Relaxed structures from a DFT study of interstitial Cu at the Ga core of the 30° Shockley partial in GaP (F-43m)

They can include metastable forms and reference structures, such as a clean host or a free molecule. Learned potentials proposed many of the starting structures, and made any amorphous part.

The defect in the dipole's cell (CuGa288P288, charge +1), relaxed in r2SCAN:
577
Lattice="20.6184 -18.908 0.9328 19.5518 18.908 -0.8187 0 0 15.4207" pbc="T T T"
P 12.014 9.042 -0.338
Ga 27.618 9.835 -0.275
P 16.533 5.898 -0.17
Ga 25.434 6.679 -0.188
P 18.738 9.035 -0.154
P 25.408 9.034 -0.197
Ga 14.259 9.82 -0.222
P 14.285 12.189 -0.202
P 21.067 2.744 -0.057
Ga 16.597 3.541 -0.104
Ga 23.28 3.534 -0.079
P 23.22 5.891 -0.137
Ga 18.763 6.676 -0.138
Ga 20.965 9.817 -0.148
P 20.968 12.176 -0.118
Ga 16.528 12.967 -0.129
Ga 23.188 12.961 -0.145
P 23.211 15.32 -0.075
P 16.592 15.329 -0.049
Ga 18.836 16.132 -0.023
P 12.472 -0.44 0.143
P 18.965 -0.398 0.071
Ga 14.627 0.398 0.058
Ga 21.179 0.387 0.057
Ga 25.82 -2.757 0.249
Ga 12.493 -2.806 0.279
P 28.161 -6.683 0.4
P 30.417 -3.486 0.419
Ga 10.315 -6.056 0.45
Ga 30.401 -5.87 0.497
P 10.346 -3.742 0.457
P 8.068 -6.734 0.571
Ga 5.863 -2.788 0.687
Ga 32.682 -2.746 0.795
P 5.907 -0.411 0.823
Ga 3.759 0.425 0.926
P 32.773 -0.369 1.081
P 39.647 -0.407 1.056
Ga 37.451 0.402 1.108
P 4.059 2.773 1.153
Ga 6.329 3.542 1.22
P 6.384 5.904 1.321
Ga 33.159 3.619 1.425
P 33.197 5.962 1.468
Ga 8.638 6.658 1.505
P 9.214 -0.601 1.617
P 10.986 2.697 1.628
P 30.943 2.902 1.611
Ga 28.752 6.737 1.613
P 28.741 9.08 1.632
Ga 10.894 9.848 1.567
Ga 13.214 3.53 1.738
P 13.162 5.892 1.664
P 26.555 5.907 1.732
Ga 15.4 6.677 1.743
P 15.385 9.04 1.719
Ga 24.298 9.815 1.74
P 17.723 2.748 1.848
Ga 26.602 3.548 1.796
P 19.883 5.89 1.798
Ga 22.105 6.674 1.791
P 22.078 9.032 1.776
Ga 17.621 9.82 1.771
P 17.636 12.182 1.801
P 24.293 12.171 1.765
Ga 19.867 12.969 1.819
P 28.836 -0.406 1.933
P 24.399 2.748 1.854
Ga 19.946 3.532 1.859
P 19.918 15.331 1.897
Ga 22.145 16.131 1.881
P 15.651 -0.398 2.039
P 22.314 -0.405 1.99
Ga 11.306 0.375 1.997
Ga 17.861 0.393 2
Ga 24.518 0.391 1.966
P 18.016 -16.139 2.112
Ga 20.241 -15.34 2.084
P 20.231 -3.544 2.114
Ga 15.778 -2.756 2.137
Ga 22.453 -2.762 2.122
P 20.297 -12.98 2.162
Ga 15.865 -12.175 2.215
Ga 22.529 -12.196 2.175
P 15.866 -9.822 2.242
P 22.548 -9.835 2.205
Ga 18.088 -9.041 2.202
P 18.065 -6.684 2.189
P 24.773 -6.693 2.228
Ga 20.289 -5.902 2.177
P 13.572 -3.559 2.224
P 26.965 -3.544 2.216
Ga 24.784 -9.056 2.251
Ga 13.612 -5.918 2.263
Ga 27.008 -5.908 2.301
Ga 9.19 -2.888 2.308
Ga 29.195 -2.73 2.267
Ga 30.867 0.657 2.284
P 29.278 -9.869 2.399
Ga 11.417 -9.069 2.369
P 11.404 -6.721 2.398
P 31.531 -6.678 2.455
Ga 6.956 -5.958 2.512
Ga 33.781 -5.915 2.645
P 6.974 -3.607 2.561
Ga 7.215 0.392 2.63
P 33.831 -3.544 2.719
Ga 36.096 -2.776 2.81
P 2.733 -0.408 2.859
Ga 0.537 0.406 2.912
P 36.285 -0.408 2.984
Ga 34.097 0.415 3.086
P 7.5 2.71 3.135
P 34.239 2.781 3.312
Ga 32.094 6.729 3.42
Ga 9.78 3.444 3.481
P 9.774 5.834 3.464
P 29.854 6.028 3.541
P 12.015 9.04 3.52
Ga 29.869 3.709 3.559
Ga 12.013 6.66 3.567
Ga 14.256 9.828 3.633
Ga 27.63 9.838 3.578
P 14.351 2.743 3.708
P 27.718 2.758 3.715
P 16.528 5.89 3.686
P 23.227 5.893 3.717
Ga 18.76 6.673 3.719
Ga 25.442 6.687 3.665
P 18.74 9.034 3.7
P 25.415 9.043 3.657
Ga 20.968 9.819 3.707
P 14.275 12.199 3.654
P 20.979 12.182 3.735
Ga 16.518 12.974 3.727
Ga 23.204 12.97 3.71
P 21.073 2.745 3.797
Ga 16.588 3.53 3.756
Ga 23.284 3.535 3.776
P 16.57 15.338 3.808
P 23.257 15.335 3.777
Ga 18.811 16.133 3.832
P 19.001 -0.401 3.921
P 25.587 -0.409 3.933
Ga 14.476 0.393 3.938
Ga 21.205 0.389 3.909
Ga 27.773 0.376 3.881
P 21.334 -16.136 4.006
Ga 23.574 -15.339 4.02
Ga 19.113 -2.758 4.034
P 12.232 -0.416 4.042
Ga 16.91 -15.339 4.052
P 16.96 -12.977 4.127
P 23.64 -12.979 4.106
Ga 19.185 -12.191 4.096
P 19.197 -9.83 4.127
Ga 21.426 -9.048 4.129
P 21.408 -6.689 4.113
Ga 16.953 -5.904 4.119
Ga 23.639 -5.911 4.141
P 23.583 -3.552 4.072
P 16.901 -3.547 4.061
Ga 12.441 -2.77 4.139
Ga 25.809 -2.761 4.111
Ga 25.883 -12.201 4.172
P 25.914 -9.834 4.192
Ga 14.759 -9.046 4.182
P 14.737 -6.693 4.175
P 12.545 -9.839 4.265
Ga 28.158 -9.052 4.299
P 28.168 -6.672 4.252
Ga 10.26 -5.898 4.315
Ga 30.408 -5.845 4.344
P 10.222 -3.508 4.327
P 30.434 -3.453 4.256
P 8.06 -6.717 4.426
Ga 5.936 -2.788 4.536
P 6.187 -0.421 4.632
Ga 32.723 -2.745 4.654
Ga 3.942 0.398 4.747
Ga 30.993 0.624 4.775
P 39.558 -0.404 4.912
P 33.047 -0.414 5.029
Ga 37.354 0.405 4.971
P 4.091 2.76 4.998
Ga 6.348 3.532 5.06
P 6.394 5.898 5.165
Ga 33.18 3.626 5.274
P 33.206 5.968 5.328
P 30.986 2.877 5.428
Ga 8.643 6.66 5.352
Ga 10.893 9.857 5.419
P 10.943 2.673 5.508
P 13.15 5.875 5.523
Ga 28.749 6.745 5.494
P 28.74 9.086 5.496
Ga 13.194 3.507 5.603
Ga 26.598 3.551 5.629
P 26.552 5.91 5.588
Ga 15.392 6.669 5.597
Ga 22.108 6.671 5.644
P 15.381 9.035 5.57
P 22.077 9.029 5.631
Ga 17.619 9.818 5.622
Ga 24.297 9.81 5.596
P 17.636 12.181 5.648
P 24.288 12.165 5.626
P 17.73 2.748 5.701
P 24.396 2.748 5.711
Ga 19.952 3.532 5.714
P 19.885 5.889 5.653
Ga 19.868 12.97 5.668
P 19.922 15.333 5.737
Ga 22.15 16.137 5.718
P 15.674 -0.403 5.838
P 29.058 -0.346 5.767
Ga 17.879 0.393 5.825
Ga 24.494 0.39 5.847
Ga 20.224 -15.339 5.939
P 22.297 -0.406 5.863
P 17.992 -16.138 5.967
P 20.29 -12.979 6.017
Ga 22.522 -12.189 6.031
Ga 20.288 -5.902 6.036
P 13.576 -3.564 6.046
P 20.229 -3.544 5.977
Ga 15.781 -2.76 5.977
Ga 22.45 -2.763 5.982
Ga 11.176 0.366 6.046
Ga 15.87 -12.172 6.072
P 15.869 -9.819 6.103
P 22.549 -9.828 6.06
Ga 18.09 -9.039 6.061
Ga 24.786 -9.048 6.108
P 18.065 -6.682 6.05
P 24.783 -6.683 6.082
Ga 13.617 -5.921 6.104
P 26.992 -3.522 6.066
Ga 29.229 -2.689 6.108
Ga 11.418 -9.073 6.193
P 11.407 -6.726 6.19
Ga 27.021 -5.891 6.153
P 29.28 -9.867 6.251
P 31.528 -6.668 6.308
Ga 6.949 -5.969 6.378
Ga 9.158 -2.886 6.376
Ga 33.779 -5.911 6.512
P 6.95 -3.623 6.455
P 33.824 -3.544 6.6
P 2.757 -0.399 6.641
Ga 36.087 -2.766 6.681
Ga 0.552 0.407 6.707
Ga 7.084 0.411 6.683
P 36.265 -0.4 6.904
Ga 34.065 0.436 7.009
P 7.462 2.739 7.012
P 9.156 -0.594 7.062
P 34.238 2.794 7.18
Ga 9.756 3.465 7.35
P 9.766 5.847 7.321
Ga 32.089 6.738 7.276
Ga 29.885 3.604 7.388
P 29.874 5.958 7.387
Ga 12.009 6.666 7.422
P 12.014 9.045 7.372
Ga 27.618 9.834 7.436
P 16.533 5.898 7.539
Ga 25.437 6.676 7.523
P 25.41 9.032 7.514
Ga 14.259 9.823 7.487
P 14.285 12.19 7.507
P 14.373 2.743 7.561
P 27.708 2.778 7.56
Ga 16.597 3.542 7.606
Ga 23.287 3.532 7.635
P 23.222 5.89 7.575
Ga 18.763 6.677 7.571
P 18.738 9.036 7.554
Ga 20.965 9.818 7.561
P 20.967 12.178 7.59
Ga 16.528 12.97 7.579
Ga 23.188 12.962 7.565
P 23.21 15.321 7.634
Ga 27.872 0.429 7.66
P 21.072 2.743 7.657
P 16.592 15.332 7.655
Ga 18.835 16.134 7.684
P 21.339 -16.137 7.848
P 18.972 -0.397 7.788
P 25.669 -0.395 7.757
Ga 14.627 0.398 7.769
Ga 21.188 0.386 7.779
Ga 16.908 -15.335 7.916
Ga 23.58 -15.342 7.861
P 16.886 -3.54 7.919
P 23.598 -3.543 7.925
Ga 19.103 -2.754 7.891
P 12.471 -0.44 7.854
P 16.963 -12.975 7.985
P 23.643 -12.981 7.951
Ga 19.187 -12.189 7.954
Ga 25.888 -12.21 8.02
P 19.203 -9.828 7.983
P 25.916 -9.84 8.045
Ga 14.749 -9.042 8.039
Ga 21.43 -9.045 7.985
P 14.724 -6.685 8.034
P 21.416 -6.684 7.968
Ga 16.943 -5.899 7.976
Ga 23.647 -5.904 7.994
Ga 12.493 -2.806 7.99
Ga 25.827 -2.751 7.957
P 12.527 -9.817 8.121
P 28.167 -6.673 8.108
P 30.424 -3.452 8.115
Ga 28.158 -9.054 8.153
Ga 10.315 -6.056 8.161
Ga 30.406 -5.843 8.2
P 10.346 -3.742 8.167
P 8.069 -6.734 8.281
Ga 5.862 -2.788 8.396
Ga 32.694 -2.712 8.523
P 5.904 -0.411 8.529
Ga 3.756 0.426 8.631
P 39.647 -0.405 8.756
Ga 37.45 0.403 8.804
P 32.881 -0.358 8.903
P 4.058 2.774 8.862
Ga 6.329 3.543 8.929
P 6.384 5.905 9.031
Ga 33.174 3.616 9.142
P 33.204 5.962 9.182
Ga 8.639 6.66 9.214
P 9.212 -0.6 9.326
P 10.985 2.698 9.338
P 30.959 2.9 9.324
Ga 28.757 6.738 9.322
P 28.743 9.082 9.342
Ga 10.893 9.856 9.275
Ga 13.213 3.531 9.448
P 13.161 5.892 9.373
P 26.561 5.907 9.444
P 15.385 9.04 9.427
Ga 24.297 9.815 9.449
Ga 26.614 3.547 9.502
P 19.882 5.891 9.508
Ga 15.4 6.677 9.452
Ga 22.105 6.675 9.5
P 22.077 9.033 9.486
Ga 17.621 9.821 9.479
P 17.636 12.183 9.509
P 24.293 12.172 9.475
Ga 19.867 12.97 9.528
P 28.899 -0.396 9.639
P 17.723 2.749 9.558
P 24.412 2.748 9.569
Ga 19.946 3.534 9.569
P 19.918 15.332 9.605
Ga 22.145 16.132 9.59
P 15.65 -0.398 9.749
P 22.346 -0.4 9.708
Ga 11.304 0.375 9.707
Ga 17.86 0.394 9.71
Ga 24.564 0.392 9.686
P 18.014 -16.138 9.818
Ga 20.238 -15.339 9.791
P 20.238 -3.539 9.826
Ga 15.778 -2.756 9.848
Ga 22.463 -2.758 9.834
P 20.298 -12.979 9.871
Ga 15.868 -12.173 9.927
Ga 22.529 -12.194 9.884
P 22.55 -9.832 9.915
Ga 18.091 -9.038 9.913
P 18.069 -6.681 9.9
P 24.779 -6.689 9.938
Ga 20.293 -5.898 9.887
P 13.573 -3.558 9.934
P 26.976 -3.538 9.925
Ga 30.954 0.63 9.871
P 15.869 -9.819 9.953
Ga 24.786 -9.053 9.961
Ga 13.612 -5.917 9.974
Ga 27.014 -5.902 10.009
Ga 9.189 -2.888 10.018
Ga 29.208 -2.724 9.973
P 29.279 -9.866 10.108
Ga 11.418 -9.068 10.081
P 11.404 -6.72 10.109
P 31.533 -6.669 10.161
Ga 6.955 -5.957 10.221
P 6.972 -3.606 10.271
Ga 7.211 0.392 10.339
Ga 33.786 -5.917 10.357
P 33.842 -3.551 10.431
Ga 36.109 -2.779 10.524
P 2.735 -0.407 10.565
Ga 0.541 0.407 10.615
P 36.357 -0.419 10.714
Ga 34.177 0.373 10.785
P 7.498 2.71 10.844
P 34.258 2.76 11.023
Ga 32.103 6.734 11.13
Ga 9.779 3.444 11.191
P 9.773 5.834 11.173
P 12.014 9.041 11.227
Ga 29.894 3.72 11.264
P 29.864 6.036 11.251
Ga 12.012 6.661 11.276
Ga 14.257 9.823 11.343
Ga 27.629 9.84 11.287
P 14.35 2.743 11.418
P 27.741 2.782 11.435
P 16.527 5.891 11.396
P 23.227 5.895 11.426
Ga 18.759 6.674 11.428
Ga 25.441 6.688 11.373
P 18.739 9.035 11.41
P 25.415 9.044 11.366
Ga 20.967 9.82 11.417
P 14.279 12.192 11.364
P 20.978 12.183 11.445
Ga 16.522 12.967 11.439
Ga 23.203 12.971 11.419
P 21.074 2.747 11.506
Ga 16.587 3.531 11.465
Ga 23.285 3.537 11.483
P 16.578 15.33 11.521
P 23.255 15.336 11.487
Ga 18.818 16.13 11.545
P 19.005 -0.399 11.628
Ga 14.474 0.393 11.647
Ga 21.21 0.39 11.613
Ga 27.864 0.418 11.592
P 21.334 -16.135 11.713
Ga 23.573 -15.338 11.729
Ga 19.115 -2.756 11.743
P 25.664 -0.396 11.664
Ga 16.915 -15.339 11.764
P 16.966 -12.976 11.837
P 23.641 -12.978 11.815
Ga 19.189 -12.188 11.807
P 19.201 -9.827 11.838
Ga 21.43 -9.044 11.839
P 21.414 -6.683 11.824
Ga 16.955 -5.902 11.829
P 16.902 -3.545 11.771
P 23.597 -3.542 11.784
Ga 12.439 -2.769 11.849
Ga 25.829 -2.755 11.823
P 12.23 -0.416 11.752
Ga 25.884 -12.2 11.882
P 25.916 -9.832 11.902
Ga 14.762 -9.043 11.893
P 14.739 -6.69 11.886
Ga 23.647 -5.904 11.851
P 12.549 -9.835 11.976
Ga 28.16 -9.05 12.01
P 28.172 -6.669 11.962
Ga 10.259 -5.897 12.025
P 10.221 -3.507 12.037
P 30.441 -3.447 11.97
P 8.06 -6.715 12.136
Ga 30.413 -5.843 12.054
Ga 5.935 -2.788 12.246
P 6.186 -0.421 12.342
Ga 32.736 -2.749 12.363
Ga 31.085 0.674 12.354
Ga 3.941 0.398 12.457
P 39.59 -0.408 12.63
P 33.111 -0.419 12.742
Ga 37.399 0.406 12.687
P 4.089 2.761 12.708
Ga 6.347 3.531 12.77
P 6.394 5.898 12.875
Ga 33.207 3.626 12.977
P 33.215 5.968 13.038
P 31.005 2.894 13.146
Ga 8.643 6.659 13.062
Ga 10.893 9.853 13.129
P 10.943 2.673 13.218
P 13.149 5.875 13.233
Ga 28.749 6.748 13.201
P 28.74 9.088 13.205
Ga 13.193 3.507 13.313
Ga 26.593 3.557 13.342
P 26.552 5.914 13.297
Ga 15.392 6.668 13.308
P 15.381 9.033 13.282
P 22.076 9.03 13.341
Ga 17.619 9.816 13.334
Ga 24.296 9.811 13.305
P 24.288 12.166 13.336
P 17.728 2.749 13.409
P 24.394 2.751 13.419
Ga 19.949 3.533 13.421
P 19.884 5.89 13.362
Ga 22.106 6.673 13.353
P 17.638 12.178 13.362
Ga 19.869 12.969 13.38
Ga 22.152 16.137 13.431
P 15.672 -0.403 13.545
Ga 17.876 0.394 13.53
Ga 24.497 0.393 13.544
P 19.924 15.331 13.452
P 22.3 -0.405 13.564
P 29.164 -0.351 13.598
P 18.002 -16.136 13.679
Ga 20.23 -15.337 13.651
P 20.294 -12.977 13.727
Ga 22.525 -12.187 13.741
Ga 20.29 -5.901 13.745
P 20.231 -3.543 13.685
Ga 15.78 -2.76 13.686
Ga 22.453 -2.761 13.689
Ga 15.877 -12.168 13.781
P 15.872 -9.816 13.813
P 22.551 -9.826 13.77
Ga 18.093 -9.037 13.771
Ga 24.788 -9.047 13.818
P 18.067 -6.68 13.76
P 24.786 -6.681 13.793
Ga 13.617 -5.92 13.813
P 13.576 -3.563 13.755
P 27 -3.521 13.782
Ga 29.246 -2.718 13.843
Ga 11.176 0.366 13.757
Ga 11.418 -9.071 13.902
P 11.407 -6.724 13.9
Ga 27.025 -5.892 13.865
P 29.28 -9.868 13.961
P 31.529 -6.672 14.019
Ga 6.949 -5.969 14.089
Ga 9.157 -2.885 14.087
Ga 33.782 -5.922 14.22
P 6.949 -3.622 14.165
P 33.832 -3.555 14.305
Ga 36.097 -2.777 14.392
P 2.765 -0.4 14.358
Ga 0.563 0.406 14.428
Ga 7.083 0.41 14.395
P 36.311 -0.413 14.616
Ga 34.132 0.436 14.696
P 7.461 2.738 14.722
P 9.156 -0.594 14.774
Cu 31.072 0.104 14.939
P 34.248 2.794 14.895
P 9.765 5.846 15.031
Ga 32.088 6.737 14.981
Ga 9.756 3.464 15.06
Ga 29.875 3.61 15.099
P 29.87 5.962 15.095
Ga 12.009 6.664 15.132
P 14.373 2.743 15.271
P 27.698 2.779 15.27
Ga 27.818 0.43 15.4
P 25.631 -0.403 15.465
P 21.341 -16.137 15.561
Ga 16.918 -15.333 15.629
Ga 23.582 -15.342 15.573
P 16.884 -3.541 15.628
P 23.592 -3.546 15.635
Ga 19.101 -2.755 15.599
P 16.965 -12.974 15.696
P 23.643 -12.982 15.662
Ga 19.189 -12.189 15.665
Ga 25.888 -12.212 15.73
P 19.203 -9.829 15.694
Ga 14.748 -9.042 15.748
Ga 21.43 -9.046 15.696
P 14.723 -6.686 15.743
P 21.414 -6.686 15.678
Ga 16.942 -5.9 15.685
Ga 23.645 -5.907 15.705
P 12.525 -9.818 15.83
P 25.913 -9.843 15.755
Ga 28.155 -9.061 15.864
